Simulation summary

* tetragonal CuInSiS4 (space group I-4), substitutional N impurity at the S site, in the growth environment that most promotes this defect: r²SCAN with HSE06 band edges defect formation energy E^f for a mid-gap Fermi level 2.36 eV